Simulation summary

According to HSE06, an O atom (bonded to 2 Si at 1.60 to 1.66 Å with an angle of 136°; 3.3 Å from the defect's centre; 0.6 Å into the Si from the interface) at a Si dangling bond (backed by three Si, a model of the Pb1 centre) with P in place of the Si (charge 0; 0.6 Å into the Si from the interface) in a stack of Si(001)–SiO2 interface (remark: one small model of the interface) has a net charge on O from ground-state IAO population analysis of -0.90 e.
According to DD-r²SCAN, Pb substituting for Cd (Pb_Cd) in cubic cadmium telluride (net spin 0 μB at charge +2 and 1 μB at charge +1) (remark: such barriers missed their lab check, and real ones can be far lower) has a Marcus activation energy for electron capture by the defect in charge state +2 of 1.89 eV, a classical h⁺ capture barrier (CCD curve crossing, q_initial = +1) of 0.02 eV and a Marcus barrier for hole capture in charge state +1 of 0.02 eV.
At the LC-ωPBE-D3(BJ)/SMD//B3LYP-D4 level, the cleavage of the Ta–O bond by aqueous HF2⁻ in the TaO(OH)2-OTaO(OH)2 cluster model of Ta2O5 (4 further explicit waters, etchant at 1 mol/L, an alternative to the lowest path found, a path on which the metal first binds the new group) (remark: this method missed its lab check; rough, as a constrained structure stands in for a saddle; the metal has fewer neighbors than in many solids, so may react far more easily than its film; the metal may hold too few waters; ωB97M-V's barriers on metals are below measured ones; forms with a further bridge, which can be much lower, were left out) shows a ΔG‡ at 25 °C (maximum rise in G from the reactants or any prior minimum) of 70.0 kJ/mol.
At the HSE06 ΔSCF level, an As atom (bonded to 1 As at 2.49 Å, 1 Ga at 2.53 Å and 2 In at 2.67 Å; 2.4 Å from the defect's centre; 6.9 Å into the In0.5Ga0.5As from the interface) at a Ga vacancy (charge +1; 8.4 Å into the In0.5Ga0.5As from the interface) in a stack of Al2O3/As-terminated In0.5Ga0.5As(001) (remark: atoms' shifts narrowly missed their lab check; one small model of the interface; the alloy is an ordered stand-in; atoms move off their sites) shows an As 3d chemical shift relative to the same atom in the absence of the defect of 0.56 eV.